DFT results

* HgTeS3 (space group R3c, rhombohedral): DFT-r2SCAN O2 mass uptake (step 1) 13.2 %
* CuZnGaS3 (space group I212121, orthorhombic): DFT-r2SCAN O2 mass uptake (step 1) 4.1 %
* MgCd2As2 (space group P42/nmc, tetragonal): r2SCAN+rVV10 O2 mass uptake (step 1) 4.0 %